DFT results

| compound | space group | system | functional | remark | result |
|---|---|---|---|---|---|
| sapphire (aluminum oxide) | - | platinum incorporated on the aluminum sublattice (Pt_Al), in its lowest form at each charge | DD-r2SCAN | not checked against measurements | P_min (q = +1, E_F at VBM), lowest principal value of the elastic dipole tensor P_ij (P > 0 for expansion) 8.5 eV; middle eigenvalue of the elastic dipole tensor, charge state +1, E_F at the valence band maximum (positive for lattice expansion) 8.5 eV; largest elastic dipole eigenvalue at charge +1, Fermi energy at the valence-band maximum (positive if the lattice expands) 15.7 eV |
| rhombohedral perovskite LAO | - | arsenic interstitial (As_i), in the lowest form on its migration path | HSE06 | rough, as the host's stress is far from linear; not checked against measurements | P_min (q = +3, E_F at VBM), lowest principal value of the elastic dipole tensor P_ij (P > 0 for expansion) 22.6 eV; middle eigenvalue of the elastic dipole tensor, charge state +3, E_F at the valence band maximum (positive for lattice expansion) 24.6 eV; largest elastic dipole eigenvalue at charge +3, Fermi energy at the valence-band maximum (positive if the lattice expands) 50.1 eV |
| hafnon (hafnium orthosilicate) | - | cobalt incorporated on the hafnium sublattice (Co_Hf), in its lowest form at each charge | DD-r2SCAN | the supercell may bias an open shell's anisotropy; not checked against measurements | P_min (q = -1, E_F at VBM), lowest principal value of the elastic dipole tensor P_ij (P > 0 for expansion) -10.0 eV; middle eigenvalue of the elastic dipole tensor, charge state -1, E_F at the valence band maximum (positive for lattice expansion) -5.4 eV; largest elastic dipole eigenvalue at charge -1, Fermi energy at the valence-band maximum (positive if the lattice expands) 1.4 eV |
| beta-gallium(III) oxide | - | oxygen-indium pair (O_i–In_Ga), in its lowest form at each charge | r2SCAN | not checked against measurements | P_min (q = -2, E_F at VBM), lowest principal value of the elastic dipole tensor P_ij (P > 0 for expansion) 6.7 eV; middle eigenvalue of the elastic dipole tensor, charge state -2, E_F at the valence band maximum (positive for lattice expansion) 23.2 eV; largest elastic dipole eigenvalue at charge -2, Fermi energy at the valence-band maximum (positive if the lattice expands) 26.7 eV |
| magnesia (MgO) | - | nitrogen-lithium pair (N_O–Li_Mg), in its lowest form at each charge | DD-r2SCAN | the supercell may bias an open shell's anisotropy; not checked against measurements | P_min (q = -1, E_F at VBM), lowest principal value of the elastic dipole tensor P_ij (P > 0 for expansion) 3.4 eV; middle eigenvalue of the elastic dipole tensor, charge state -1, E_F at the valence band maximum (positive for lattice expansion) 4.0 eV; largest elastic dipole eigenvalue at charge -1, Fermi energy at the valence-band maximum (positive if the lattice expands) 4.0 eV |
| tetragonal germania | - | iron incorporated on the germanium sublattice (Fe_Ge), in its lowest form at each charge | r2SCAN | the supercell may bias an open shell's anisotropy; not checked against measurements | P_min (q = -1, E_F at VBM), lowest principal value of the elastic dipole tensor P_ij (P > 0 for expansion) 4.1 eV; middle eigenvalue of the elastic dipole tensor, charge state -1, E_F at the valence band maximum (positive for lattice expansion) 9.4 eV; largest elastic dipole eigenvalue at charge -1, Fermi energy at the valence-band maximum (positive if the lattice expands) 10.1 eV |
| wurtzite beryllia | P6_3mc | ruthenium interstitial (Ru_i), in the lowest form on its migration path | HSE06 | a rival form or path lies close; the supercell may bias an open shell's anisotropy; not checked against measurements | P_min (q = +1, E_F at VBM), lowest principal value of the elastic dipole tensor P_ij (P > 0 for expansion) 20.3 eV; middle eigenvalue of the elastic dipole tensor, charge state +1, E_F at the valence band maximum (positive for lattice expansion) 25.9 eV; largest elastic dipole eigenvalue at charge +1, Fermi energy at the valence-band maximum (positive if the lattice expands) 48.5 eV |
| aluminum nitride (AlN) | - | zinc-yttrium pair (Zn_Al–Y_Al), in its lowest form at each charge | r2SCAN | not checked against measurements | P_min (q = -1, E_F at VBM), lowest principal value of the elastic dipole tensor P_ij (P > 0 for expansion) 11.3 eV; middle eigenvalue of the elastic dipole tensor, charge state -1, E_F at the valence band maximum (positive for lattice expansion) 26.7 eV; largest elastic dipole eigenvalue at charge -1, Fermi energy at the valence-band maximum (positive if the lattice expands) 27.7 eV |